First-principles data

Calculations on (CH3)2NNH2* → CH3N(CH2)NH2* + H* on Ru(0001) precovered with 11.8 F/nm² (1.02 nm² cell) with optB88-vdW//rev-vdW-DF2 (remark: the same calculation in rev-vdW-DF2 missed its lab check on clean surfaces' barriers; the barrier may be too high, as the path starts above the reactants' lowest state) yield a forward activation barrier from the adsorbed reactant of 1.03 eV and a transition-state energy relative to that on the clean surface, both referenced to the gas phase of -0.14 eV.
Calculations on Pb_{Zn} in ZnInGaO4 (No. 160) (ordered model, charge +2, no free-carrier scattering, 1e20 defects/cm³, averaged over directions) with HSE06 (partly with r2SCAN force constants) + T-matrix and Boltzmann transport (remark: the same calculation in r2SCAN missed its lab check on dopants that give free carriers; the defect's scattering is probably a little low; the real, disordered material conducts heat much less well) yield a phonon thermal conductivity kph at room temperature for a Casimir length of 20 nm of 4.75 W/(m K), a phonon thermal conductivity kph at room temperature for a Casimir length of 100 nm of 7.42 W/(m K) and a phonon thermal conductivity kph at room temperature for a Casimir length of 1000 nm of 11.5 W/(m K).
Calculations on ring-opening of surface-bound cyclo[CCCHCHCH] into CHCHCCCH* on the cobalt/silicon-terminated (110) facet of CoSi2 with optB88-vdW//rev-vdW-DF2 (remark: the same calculation in rev-vdW-DF2 missed its lab check; the surface itself rearranges; the barrier may be far too high, as the path may not begin at the reactant's lowest pose) yield a forward activation barrier from the adsorbed reactant of 2.11 eV.
Calculations on an O atom (neighbours Ga at 1.84 Å (which has 4 O), Ga at 1.89 Å (5 O), Ga at 2.11 Å (5 O)) in amorphous ternary oxide containing indium and gallium in a mole ratio of 1 to 2 (defect-free, quenched sample 7, 1 eV broadening, energy scale calibrated to ZnO's measured peak) with LAK with a full core hole on r2SCAN geometries (remark: such values missed their lab check; a learned potential made the glass) yield a X-ray absorption onset E_onset at the O K edge (0.25 Mb criterion) of 532.53 eV, an intensity-weighted mean energy of the O K-edge absorption (528–548 eV) of 538.75 eV, an energy of the 1st of 3 peaks in the oxygen K-edge X-ray absorption spectrum of 534.7 eV, a hν at the 2nd of 3 O K-edge absorption maxima of 537.0 eV and an O K-edge photoabsorption peak location (no. 3 of 3) of 546.2 eV.
With DD-r2SCAN, we obtain for Ti_{C} in cubic diamond (C) (net spin 0 μB at charge 0 and 1 μB at charge -1) a (0/1-) acceptor level above the valence band of 4.27 eV and a (0/1-) acceptor level below the conduction band of 1.31 eV.
With PW6B95-D3(BJ)//ωB97X-D3(BJ), we obtain for the product complex of the gas-phase protolysis Ni(Me-amd)2 + HCOOH → Ni(Me-amd)(HCOO) + HMe-amd (singlet; HMe-amd: N,N'-dimethylacetamidine, Me-amd: N,N'-dimethylacetamidinate) (remark: not checked against measurements) an enthalpy relative to the separated reactants at 298 K of -111.8 kJ/mol.
With rev-vdW-DF2, we obtain for the reaction Rh(C2H4)2(acac)* → Rh(C2H4)2* + acac* on Rh(211) precovered with 1.7 acac per nm² (1.78 nm² cell, acac: acetylacetonate) (remark: this method missed its lab check on clean surfaces' barriers; a lower path may have been missed; any barrier to entering the layer is left out; DFT didn't follow the whole path) an apparent activation energy relative to the gas-phase reactant of -0.81 eV.
Calculations on Te on Si's site next to a vacancy of Si in diamond cubic Si (Fd-3m) (in its lowest form at each charge) with DFT-r2SCAN yield a lowest eigenvalue of the elastic dipole tensor in charge state -1, with the Fermi level at the VBM (positive for lattice expansion) of -8.8 eV, a middle eigenvalue of the elastic dipole tensor, charge state -1, EF at the valence band maximum (positive for lattice expansion) of -4.3 eV and a most positive principal value of the elastic dipole tensor for charge state -1, Fermi level pinned at the VBM (positive for an expansive defect) of 0.2 eV.
Calculations on Ti-O bond breaking by acid hydrolysis (H3O⁺, aqueous) in the Ti(OH)3-OTi(OH)3 cluster model of TiO2 (6 further explicit waters, etchant at 1 mol/L, hydrolysis) with ωB97M-V/SMD//B3LYP-D4 (remark: this method missed its lab check; includes the metal's uptake of water; the metal may hold too few waters; forms with a further bridge, which can be much lower, were left out) yield an electronic complexation energy (reactant complex minus separated reactants) of -133.9 kJ/mol, a transition-state electronic energy for Ti–O bond cleavage relative to separated reactants of -82.4 kJ/mol and an electronic energy of the product complex relative to the isolated reactants of -81.3 kJ/mol.
With LC-ωPBE-D3(BJ)/SMD//B3LYP-D4, we obtain for the aqueous cleavage of the Sn-O bond of Sn(CH3)(OH)2-OSn(OH)2CH3 (a cluster model of a tin-oxo resist) by oxalic acid (3 further explicit waters, etchant at 1 mol/L, a path on which the metal first binds the new group) (remark: this method missed its lab check; includes the metal's uptake of water; the metal may hold too few waters; forms with a further bridge, which can be much lower, were left out) a ΔG of the reactant complex vs. separated reactants (25 °C) of -36.9 kJ/mol, a G(TS1) − G(separated reactants) for Sn–O formation at 25 °C of -8.9 kJ/mol, a ΔG(INT1) at 25 °C relative to separated reactants (scissile bond intact, incoming non-water ligand coordinated to the metal) of -40.3 kJ/mol, a relative free energy of the bond-intact second intermediate bearing a new non-aqua ligand on the metal (25 °C, sum of isolated reactants set to zero) of -85.8 kJ/mol, a Gibbs free energy of TS3 (Sn-O bond cleavage) relative to the separated reactants at 25 °C of -52.5 kJ/mol and a Gibbs free energy of the product complex relative to the separated reactants at 25 °C of -68.7 kJ/mol.
Calculations on the ligand transfer F* + SnCl4 → Cl* + SnFCl3, which hands Cl to a top Hf atom (originally bonded to 6 F) on (100) surface of HfF4 (1.52 nm² cell) with transition-state theory on r2SCAN+rVV10 (remark: this method missed its lab check on barriers; a higher saddle may lie on the way; the products lie above the transition state) yield a log10 of the rate in s⁻¹ at which a free site reacts over the barrier with the gas at 1 Torr, 150 °C of 3.0, a log10 of the rate in s⁻¹ at which a free site reacts over the barrier with the gas at 1 Torr, 250 °C of 2.4, a log10 of the rate in s⁻¹ at which a free site reacts over the barrier with the gas at 1 Torr, 350 °C of 2.0, a log10(k/s⁻¹) from the adsorbed state at 150 °C of 6.5, a log10(k/s⁻¹) from the adsorbed state at 250 °C of 7.6 and a log10(k/s⁻¹) from the adsorbed state at 350 °C of 8.3.
With r2SCAN on HSE06 geometries, we obtain for Mn_{Ga}–V_{N} in GaN (charge 0, spin 5/2, about Cs symmetry, nucleus: Ga with 4 N at 1.92 to 1.97 Å, 3.25 Å from the atom with the most spin, mean of 2 alike) a ⁶⁹Ga quadrupole coupling constant of -8.09 MHz and a spin density integrated over the atom's Voronoi cell of 0.008 electrons.
Calculations on the vapor-phase ligand metathesis of MoO2Cl2 with BBr3 giving MoO2BrCl and BBr2Cl with PBE0-D3(BJ)//ωB97X-D3(BJ) (remark: not checked against measurements) yield an enthalpy change of the reaction at 298 K of -15.9 kJ/mol.
Calculations on the etch step (*Ge)2(*SiH)Ge• + CCl4(g) → (*Ge)2(*SiH)GeCl + CCl3(g) (the dangling bond taking Cl from CCl4) on Si0.5Ge0.5(100)-(2×1), with one H on each dimer atom (1.22 nm² cell) with transition-state theory on RPBE//r2SCAN+rVV10 (remark: r2SCAN+rVV10 missed its lab check on barriers; one random arrangement of the alloy; semilocal DFT tends to lower or remove radicals' barriers) yield a log base 10 of the number of barrier crossings per second per open site from the gas at 25 °C and 1 Torr of -1.2, a log base 10 of the number of barrier crossings per second per open site from the gas at 250 °C and 1 Torr of 0.3 and a log base 10 of the number of barrier crossings per second per open site from the gas at 600 °C and 1 Torr of 1.3.
Calculations on PH3 adsorbate on Si–H-functionalized α-cristobalite SiO2(101) (Si–H: 4.9 nm⁻²) (coverage 0.61 per nm², intact) with r2SCAN+rVV10 yield a shortest nonbonded P···O distance between adsorbate P and surface O of 3.46 Å and a largest-magnitude change in P-H bond length on adsorption (signed) of -0.002 Å.
Calculations on an O atom (bonded to 3 Ga; 2.70 Å from the defect) at an O vacancy holding one H (charge +1; as H on metal; the missing O was bonded to 2 Ga and 1 Zn; nearest metals Ga at 2.0 Å, Ga at 2.0 Å, Zn at 2.6 Å, Ga at 3.1 Å and Ga at 3.3 Å) in amorphous Ga-Zn oxide (Ga:Zn = 5:1) with LAK on r2SCAN geometries (remark: such values missed their lab check; a learned potential made the glass) yield an electric quadrupole coupling constant C_Q of the O-17 nucleus of 4.46 MHz.